Simulation summary

With r²SCAN ΔSCF on r²SCAN+rVV10 geometries, we obtain for a surface Si atom (bonded to H and 3 Si; 0.9 Å below the adsorbate-free surface's top heavy atom) beside intact adsorbed RuO4 on (111) face of silicon whose topmost atoms each carry a single hydrogen atom (θ = 0.87 nm⁻²) (remark: its lab check passed, but had no case like this; at best metastable, as a reacted form is lower; a bond of the surface opens) a Si 2p3/2 core ionization energy (relative to the vacuum level of the surface with no adsorbate, calibrated using one experimental peak) of 104.18 eV, a Si 2p3/2 relative binding energy (substrate line set to zero) of 0.19 eV, an initial-state contribution to the Si 2p3/2 core-level shift relative to the substrate peak of 0.07 eV and a screening component of the substrate-referenced silicon 2p3/2 binding-energy shift of 0.12 eV.

With PBEsol ΔSCF on r²SCAN+rVV10 geometries, we obtain for a surface Si atom (bonded to H, 4 Ni and Si; 0.2 Å above the adsorbate-free surface's top heavy atom) beside reacted PH3 (split into PH2 (on Si) and H (on Si)) on clean NiSi(010) slab (Miller indices referred to the Pnma cell with b shortest) (θ = 0.89 nm⁻²) (remark: its lab check passed, but had no case like this; the thin slab distorts; the surface is metastable, as it has a lower form; other products may be lower) a Si 2p3/2 core-level binding energy relative to EF (calibrated against one experimental peak) of 99.38 eV and a Si 2p3/2 relative binding energy (substrate line set to zero) of -0.39 eV.

Calculations on a surface Si atom (bonded to H and 3 O; 1.4 Å below the adsorbate-free surface's top heavy atom) beside reacted Si2H6 (split into H5Si2 (on O) and H (on Si)) on surface of dried amorphous SiO2, with exposed Si atoms under strain and 1.4 free OH per square nanometre (θ = 0.69 nm⁻²) with HSE06 ΔSCF on r²SCAN+rVV10 geometries (remark: its lab check passed, but had no case like this; one small patch, and a learned potential made the glass; the surface is metastable, as it has a lower form; other products may be lower) yield a Si 2p3/2 core ionization energy (relative to the vacuum level of the surface with no adsorbate, calibrated using one experimental peak) of 108.57 eV and a Si 2p3/2 relative binding energy (substrate line set to zero) of -0.28 eV.

With r²SCAN ΔSCF on r²SCAN+rVV10 geometries, we obtain for a surface Si atom (bonded to 2 Si and 4 Ti, and to N of the adsorbate; level with the adsorbate-free surface's top heavy atom) beside intact adsorbed pyridine on bare (001) surface of C54-TiSi2 (θ = 0.64 nm⁻²) (remark: its lab check passed, but had no case like this; the thin slab distorts; the surface is metastable, as it has a lower form) a Si 2p3/2 core-level binding energy relative to EF (calibrated against one experimental peak) of 99.57 eV, a Si 2p3/2 relative binding energy (substrate line set to zero) of 0.60 eV, an initial-state contribution to the Si 2p3/2 core-level shift relative to the substrate peak of 0.61 eV and a screening component of the substrate-referenced silicon 2p3/2 binding-energy shift of -0.01 eV.